Simulation summary

the aqueous cleavage of the Si-O bond of Si(OH)3-OCH3 (a cluster model of deposited SiO2) by water (helped by H3PO4) (plus 3 explicit H2O, etchant conc. 1 M, proceeding associatively) was studied in ωB97M-V/SMD//B3LYP-D4 (remark: this method missed its lab check), where its gas-phase electronic contribution to the activation free energy at 25 °C equals -2.7 kJ mol⁻¹, its continuum solvation contribution to the Gibbs energy of activation at 25 °C equals 3.3 kJ mol⁻¹, its ZPE contribution to ΔG‡ at 25 °C equals 8.6 kJ mol⁻¹, its finite-temperature enthalpy correction to the Gibbs free energy barrier (without ZPVE) at 25 °C equals -5.4 kJ mol⁻¹ and its contribution of the entropy of activation to ΔG‡ at 25 °C (−TΔS‡) equals 65.6 kJ mol⁻¹.
Within ωB97M-V/SMD//B3LYP-D4, aqueous-phase scission of the gallium–nitrogen bond in GaCl$_{2}$(H$_{2}$O)-NHGa(OH)$_{2}$(H$_{2}$O) (a molecular model for GaN) by HF (3 additional explicit waters, etchant concentration 1 mol/L, via initial coordination of the entering group to the metal) (remark: this method missed its lab check; the metal has fewer neighbors than in many solids, so may react far more easily than its film; the metal may hold too few waters; ωB97M-V's barriers on metals are below measured ones; forms with a further bridge, which can be much lower, were left out) is found to have a gas-phase electronic contribution to the activation free energy at 25 °C of 47.7 kJ mol⁻¹, a continuum solvation contribution to the Gibbs energy of activation at 25 °C of 9.4 kJ mol⁻¹, a ZPE contribution to ΔG‡ at 25 °C of -4.4 kJ mol⁻¹, a finite-temperature enthalpy correction to the Gibbs free energy barrier (without ZPVE) at 25 °C of -2.5 kJ mol⁻¹ and a contribution of the entropy of activation to ΔG‡ at 25 °C (−TΔS‡) of 6.7 kJ mol⁻¹.
Within ωB97M-V/SMD//B3LYP-D4, Si-P bond hydrolysis of SiF$_{3}$-PH$_{2}$ (cluster model of P-doped silicon) in water (+3 explicit H2O, pure H2O, associative) (remark: this method missed its lab check) is found to have a gas-phase electronic contribution to the activation free energy at 25 °C of 41.6 kJ mol⁻¹, a continuum solvation contribution to the Gibbs energy of activation at 25 °C of -35.3 kJ mol⁻¹, a ZPE contribution to ΔG‡ at 25 °C of -3.3 kJ mol⁻¹, a finite-temperature enthalpy correction to the Gibbs free energy barrier (without ZPVE) at 25 °C of -2.3 kJ mol⁻¹ and a contribution of the entropy of activation to ΔG‡ at 25 °C (−TΔS‡) of 47.9 kJ mol⁻¹.
Sn-N cleavage by F⁻(aq) in SnF$_{3}$-NHSn(OH)$_{3}$ (oxidized Sn nitride surface, cluster model) (3 additional explicit waters, etchant concentration 1 mol/L, via initial coordination of the entering group to the metal) was studied in ωB97M-V/SMD//B3LYP-D4 (remark: this method missed its lab check; a lower path may exist; the metal has fewer neighbors than in many solids, so may react far more easily than its film; the metal may hold too few waters; ωB97M-V's barriers on metals are below measured ones; forms with a further bridge, which can be much lower, were left out), where its gas-phase electronic contribution to the activation free energy at 25 °C equals 130.8 kJ mol⁻¹, its continuum solvation contribution to the Gibbs energy of activation at 25 °C equals -20.7 kJ mol⁻¹, its ZPE contribution to ΔG‡ at 25 °C equals -3.4 kJ mol⁻¹, its finite-temperature enthalpy correction to the Gibbs free energy barrier (without ZPVE) at 25 °C equals 1.0 kJ mol⁻¹ and its contribution of the entropy of activation to ΔG‡ at 25 °C (−TΔS‡) equals -2.2 kJ mol⁻¹.
aqueous-phase scission of the silicon–nitrogen bond in SiF$_{3}$-NHSi(CH$_{3}$)$_{3}$ (a molecular model for SiCN) by H$_{3}$PO$_{4}$ (plus 3 explicit H2O, etchant conc. 1 M, proceeding associatively) was studied in ωB97M-V/SMD//B3LYP-D4 (remark: this method missed its lab check; rough, as its top isn't a saddle; ωB97M-V's Si-N barriers are far below those from measured etch rates), where its gas-phase electronic contribution to the activation free energy at 25 °C equals 86.6 kJ mol⁻¹, its continuum solvation contribution to the Gibbs energy of activation at 25 °C equals -9.3 kJ mol⁻¹, its ZPE contribution to ΔG‡ at 25 °C equals -9.7 kJ mol⁻¹, its finite-temperature enthalpy correction to the Gibbs free energy barrier (without ZPVE) at 25 °C equals 2.1 kJ mol⁻¹ and its contribution of the entropy of activation to ΔG‡ at 25 °C (−TΔS‡) equals -6.2 kJ mol⁻¹.
aqueous-phase scission of the tantalum–oxygen bond in TaO(OH)$_{2}$-OTaO(OH)$_{2}$ (a molecular model for Ta$_{2}$O$_{5}$) by H$_{3}$PO$_{4}$ (2 additional explicit waters, etchant concentration 1 mol/L, via initial coordination of the entering group to the metal) was studied in ωB97M-V/SMD//B3LYP-D4 (remark: this method missed its lab check; a lower path may exist; the metal has fewer neighbors than in many solids, so may react far more easily than its film; the metal may hold too few waters; ωB97M-V's barriers on metals are below measured ones; forms with a further bridge, which can be much lower, were left out), where its gas-phase electronic contribution to the activation free energy at 25 °C equals 153.2 kJ mol⁻¹, its continuum solvation contribution to the Gibbs energy of activation at 25 °C equals -85.1 kJ mol⁻¹, its ZPE contribution to ΔG‡ at 25 °C equals 2.9 kJ mol⁻¹, its finite-temperature enthalpy correction to the Gibbs free energy barrier (without ZPVE) at 25 °C equals -0.6 kJ mol⁻¹ and its contribution of the entropy of activation to ΔG‡ at 25 °C (−TΔS‡) equals -1.1 kJ mol⁻¹.
Within ωB97M-V/SMD//B3LYP-D4, the aqueous oxidation of the Si-Ge bond of SiH3-GeH3 (a cluster model of SiGe) by peracetic acid with HF (3 further explicit waters, etchant at 1 mol/L, its parts already together, one-step oxidation) (remark: this method missed its lab check; ωB97M-V's barriers for Ge and SiGe are far above those from measured etch rates) is found to have a gas-phase electronic contribution to the activation free energy at 25 °C of 91.8 kJ mol⁻¹, a continuum solvation contribution to the Gibbs energy of activation at 25 °C of -21.9 kJ mol⁻¹, a ZPE contribution to ΔG‡ at 25 °C of -0.4 kJ mol⁻¹, a finite-temperature enthalpy correction to the Gibbs free energy barrier (without ZPVE) at 25 °C of 0.9 kJ mol⁻¹ and a contribution of the entropy of activation to ΔG‡ at 25 °C (−TΔS‡) of 48.0 kJ mol⁻¹.
Within ωB97M-V/SMD//B3LYP-D4, Ge-H cleavage, GeH$_{2}$(SiH$_{3}$)-H cluster for SiGe, water assisted by H$_{3}$PO$_{4}$, aqueous (reactants plus 3 explicit H2O, etchant conc. 1 M, direct non-adduct route) (remark: this method missed its lab check; ωB97M-V's barriers for Ge and SiGe are far above those from measured etch rates) is found to have a gas-phase electronic contribution to the activation free energy at 25 °C of 101.1 kJ mol⁻¹, a continuum solvation contribution to the Gibbs energy of activation at 25 °C of 2.5 kJ mol⁻¹, a ZPE contribution to ΔG‡ at 25 °C of 1.1 kJ mol⁻¹, a finite-temperature enthalpy correction to the Gibbs free energy barrier (without ZPVE) at 25 °C of -0.8 kJ mol⁻¹ and a contribution of the entropy of activation to ΔG‡ at 25 °C (−TΔS‡) of 52.5 kJ mol⁻¹.
the oxidative attack of aqueous H$_{2}$O$_{2}$, together with HF, on the Ge–Si bond of the SiGe model cluster GeH(OH)$_{2}$-SiH$_{3}$ (stepwise oxidation mechanism, with 3 additional explicit waters, etchant as a preformed complex at 1 M) was studied in ωB97M-V/SMD//B3LYP-D4 (remark: this method missed its lab check; B3LYP-D4 and ωB97M-V disagree, so the saddle may be misplaced; ωB97M-V's barriers for Ge and SiGe are far above those from measured etch rates), where its gas-phase electronic contribution to the activation free energy at 25 °C equals 79.2 kJ mol⁻¹, its continuum solvation contribution to the Gibbs energy of activation at 25 °C equals 14.1 kJ mol⁻¹, its ZPE contribution to ΔG‡ at 25 °C equals -15.7 kJ mol⁻¹, its finite-temperature enthalpy correction to the Gibbs free energy barrier (without ZPVE) at 25 °C equals -1.5 kJ mol⁻¹ and its contribution of the entropy of activation to ΔG‡ at 25 °C (−TΔS‡) equals 3.2 kJ mol⁻¹.
the oxidation of the Si–H bond in SiH$_{3}$-H by ClO⁻ in water (multistep oxidation in 1 M etchant with 3 extra explicit solvent waters) was studied in ωB97M-V/SMD//B3LYP-D4 (remark: this method missed its lab check; only the oxidant's O transfer was searched, and its Cl transfer may be much faster), where its gas-phase electronic contribution to the activation free energy at 25 °C equals 16.0 kJ mol⁻¹, its continuum solvation contribution to the Gibbs energy of activation at 25 °C equals 28.4 kJ mol⁻¹, its ZPE contribution to ΔG‡ at 25 °C equals 6.7 kJ mol⁻¹, its finite-temperature enthalpy correction to the Gibbs free energy barrier (without ZPVE) at 25 °C equals -2.3 kJ mol⁻¹ and its contribution of the entropy of activation to ΔG‡ at 25 °C (−TΔS‡) equals 44.9 kJ mol⁻¹.
Within ωB97M-V/SMD//B3LYP-D4, the aqueous cleavage of the Si-N bond of Si(SiH3)2(NH2)-NHSiH3 (a cluster model of silicon-rich nitride) by F⁻ (plus 3 explicit H2O, etchant conc. 1 M, proceeding associatively) (remark: this method missed its lab check; rough, as its top isn't a saddle; ωB97M-V's Si-N barriers are far below those from measured etch rates) is found to have a gas-phase electronic contribution to the activation free energy at 25 °C of -44.9 kJ mol⁻¹, a continuum solvation contribution to the Gibbs energy of activation at 25 °C of 58.8 kJ mol⁻¹, a ZPE contribution to ΔG‡ at 25 °C of 4.7 kJ mol⁻¹, a finite-temperature enthalpy correction to the Gibbs free energy barrier (without ZPVE) at 25 °C of -2.5 kJ mol⁻¹ and a contribution of the entropy of activation to ΔG‡ at 25 °C (−TΔS‡) of 61.8 kJ mol⁻¹.
the aqueous cleavage of the Si-C bond of Si(OH)3-CH2F (a cluster model of a low-k film, as made or after a plasma) by F⁻ (3 further explicit waters, etchant at 1 mol/L, associative path) was studied in ωB97M-V/SMD//B3LYP-D4 (remark: this method missed its lab check), where its gas-phase electronic contribution to the activation free energy at 25 °C equals -42.6 kJ mol⁻¹, its continuum solvation contribution to the Gibbs energy of activation at 25 °C equals 98.7 kJ mol⁻¹, its ZPE contribution to ΔG‡ at 25 °C equals 10.0 kJ mol⁻¹, its finite-temperature enthalpy correction to the Gibbs free energy barrier (without ZPVE) at 25 °C equals -4.7 kJ mol⁻¹ and its contribution of the entropy of activation to ΔG‡ at 25 °C (−TΔS‡) equals 65.4 kJ mol⁻¹.
the aqueous oxidation of the Si-H bond of Si-H at a corner of a ten-atom cage cut from silicon and capped with H, as on a (111) face (a cluster model of silicon) by H2O2 with HCl (3 further explicit waters, etchant at 1 mol/L, its parts already together, one-step oxidation) was studied in ωB97M-V/SMD//B3LYP-D4 (remark: this method missed its lab check; B3LYP-D4 and ωB97M-V disagree, so the saddle may be misplaced; probably too high, as this functional overestimates saddles with a long O-O bond), where its gas-phase electronic contribution to the activation free energy at 25 °C equals 76.1 kJ mol⁻¹, its continuum solvation contribution to the Gibbs energy of activation at 25 °C equals 20.2 kJ mol⁻¹, its ZPE contribution to ΔG‡ at 25 °C equals -7.6 kJ mol⁻¹, its finite-temperature enthalpy correction to the Gibbs free energy barrier (without ZPVE) at 25 °C equals 4.1 kJ mol⁻¹ and its contribution of the entropy of activation to ΔG‡ at 25 °C (−TΔS‡) equals 47.1 kJ mol⁻¹.
aqueous-phase scission of the silicon–oxygen bond in Si(OH)$_{3}$-OSi(OH)$_{3}$ (a molecular model for SiO$_{2}$) by HF (plus 2 explicit H2O, etchant conc. 1 M, proceeding associatively) was studied in ωB97M-V/SMD//B3LYP-D4 (remark: this method missed its lab check), where its gas-phase electronic contribution to the activation free energy at 25 °C equals -46.5 kJ mol⁻¹, its continuum solvation contribution to the Gibbs energy of activation at 25 °C equals 35.9 kJ mol⁻¹, its ZPE contribution to ΔG‡ at 25 °C equals 11.6 kJ mol⁻¹, its finite-temperature enthalpy correction to the Gibbs free energy barrier (without ZPVE) at 25 °C equals -5.1 kJ mol⁻¹ and its contribution of the entropy of activation to ΔG‡ at 25 °C (−TΔS‡) equals 61.2 kJ mol⁻¹.
H$_{3}$O⁺-assisted hydrolytic cleavage of the Ge–O linkage of Ge(OH)$_{3}$-OSiH$_{3}$ (a molecular model of SiGe oxide) in water (plus 4 explicit H2O, etchant conc. 1 M, proceeding associatively) was studied in ωB97M-V/SMD//B3LYP-D4 (remark: this method missed its lab check; probably too high, as the hydronium must stay beside the bond), where its gas-phase electronic contribution to the activation free energy at 25 °C equals -67.7 kJ mol⁻¹, its continuum solvation contribution to the Gibbs energy of activation at 25 °C equals 42.5 kJ mol⁻¹, its ZPE contribution to ΔG‡ at 25 °C equals 15.1 kJ mol⁻¹, its finite-temperature enthalpy correction to the Gibbs free energy barrier (without ZPVE) at 25 °C equals -5.5 kJ mol⁻¹ and its contribution of the entropy of activation to ΔG‡ at 25 °C (−TΔS‡) equals 68.5 kJ mol⁻¹.